DFT results

Y8AsP3Sb4 in I4/mmm
functional: PBEsol
formation energy from the elements: -1.34 eV/atom

ScInAl2N4 in P3m1, -1% [0001] uniaxial strain
functional: PET-OMat-S (machine-learned potential)
atomic volume: 12.9 Å³ per atom

Ba3Sr3Ir3Al2Ga in Cm, +1.6% uniaxial strain along [010], other dimensions held
functional: r2SCAN
mean density of states in a window of roughly ±0.4 eV centred on E_F: 0.779 states/eV per atom
elastic strain energy: 1.846 meV/atom
uniaxial stress (+ tensile, − compressive): 0.952 GPa

SnSi4O9 in C2
functional: HSE06
calculated VBM–CBM gap: 4.54 eV

CaRuFeP2 in I-4m2, on the lattice of SrRuFeP2
functional: r2SCAN
mean distance to the closest neighbouring atom: 2.462 Å
mean bond length between the Ca site and its 16 nearest neighbours: 3.360 Å

Li3Ag2Cu in Amm2, biaxial ε_∥ = -3%, (001) plane
functional: r2SCAN
atomic volume: 14.8 Å³ per atom

Pd2Ge in P4/nmm, biaxial ε_∥ = -1.2%, (001) plane
functional: PBEsol
mean density of states in a window of roughly ±0.2 eV centred on E_F: 0.171 states/eV per atom
elastic strain energy: 3.663 meV/atom
average in-plane stress (tensile positive): -3.300 GPa

VHfS4 in I-4, opposite spins on successive (101) layers
functional: PBEsol
largest atomic spin magnetic moment: 0.797 μ_B
energy relative to the solution obtained from ferromagnetic initial spins: 14.87 meV per V atom

CSe2 in Cmce
functional: WC
remark: doubtful: it includes the strain energy of another functional's geometry
relative energy E_rel (reference: Pbcn structure): -9.83 meV/atom

ScAlO3 (scandium orthoaluminate) in P63/mmc
functional: MACE-MPA-0 (machine-learned potential)
formation energy from the elements: -3.03 eV/atom

Ag5F4I in I4/m, +2.25% biaxial strain in the (001) plane
functional: PBEsol
atomic volume: 17.2 Å³ per atom

Zn5HgSSe5 in R3
functional: PET-MAD-S 1.6 (machine-learned potential)
formation energy from the elements: -0.77 eV/atom

W3MoSe4Te4 in Pm, biaxial ε_∥ = +3%, (001) plane
functional: rev-vdW-DF2
mean density of states in a window of roughly ±0.4 eV centred on E_F: 0.347 states/eV per atom
elastic strain energy: 21.61 meV/atom
average in-plane stress (tensile positive): 4.528 GPa

Sn2HfPbO6 in R3
functional: HSE06
calculated VBM–CBM gap: 1.72 eV

MgHg2SeTe2 in Immm
functional: SevenNet-0 (machine-learned potential)
remark: without LO-TO splitting
top zone-centre optical mode: 175 1/cm

Si8C2SnGe5 in Fmm2
functional: PET-OMat-S (machine-learned potential)
atomic volume: 19.1 Å³ per atom

TiAl2 in P6422
functional: PBEsol
mean density of states in a window of roughly ±0.2 eV centred on E_F: 1.254 states/eV per atom

Ag2CdSiSe3Te in Cm, at 0.5 GPa
functional: PBEsol
remark: doubtful: the gap is so narrow that the bands may be inverted
CBM effective mass: 0.06 m_e

LiAgIn2Se4 in I-4
functional: HSE06
volumetric mass density: 5.017 g/cm³
mean distance to the closest neighbouring atom: 2.589 Å
a-axis length: 6.090 Å
unit cell dimension c: 11.78 Å
mean bond length between the In site and its 4 nearest neighbours: 2.600 Å

Hf2GeAs3 in P-4m2
functional: r²SCAN+rVV10
atomic volume: 18.4 Å³ per atom

ordered Ba0.5Sr0.5Si2 in P6/mmm
functional: r2SCAN
volumetric mass density: 3.917 g/cm³
mean distance to the closest neighbouring atom: 2.713 Å
a-axis length: 4.103 Å
unit cell dimension c: 19.62 Å
mean bond length between the Sr site and its 12 nearest neighbours: 3.333 Å

Ti2CrIr2NiAl2 in P-4m2
functional: r2SCAN
remark: doubtful
mean density of states in a window of roughly ±0.2 eV centred on E_F: 0.482 states/eV per atom
near-E_F spin polarization: -12.17 %
arithmetic mean of the Voigt and Reuss shear moduli: 82.03 GPa
Hill-averaged Young's modulus: 216.0 GPa
elastic tensor component C11: 343.5 GPa
elastic tensor component C12: 72.96 GPa

beta-tungsten monocarbide
functional: LDA
mean density of states in a window of roughly ±0.2 eV centred on E_F: 0.529 states/eV per atom
mean magnitude of the group velocity on the Fermi surface: 7.389 10⁵ m/s
ΔE relative to the WC-type structure: 467.3 meV/atom

Ba2TiBiSe6 in R-3
functional: r2SCAN
remark: doubtful: the average over energy may be far from the value at the Fermi level itself, and can even change the other way
mean density of states in a window of roughly ±0.2 eV centred on E_F: 0.613 states/eV per atom